Computed values

AlTlCl₂F₄ (C2/m, #12)
functional: DFT (LDA)
remark: doubtful: it includes the strain energy of another functional's geometry
ΔHf: -2.33 eV atom⁻¹

BeCu₂PbTe₄ (beryllium copper lead telluride) (I-4, #82)
functional: PET-OMat-S (machine-learned potential)
ΔHf: -0.16 eV atom⁻¹